At the r²SCAN level, Si_Ru at the Σ7 (321)[-111] STGB in CsCl-type RuAl (1.0 solute atoms per nm²) (remark: not checked against measurements) shows a segregation energy relative to the equivalent site in bulk RuAl (negative if bound), most stable site of -1.05 eV.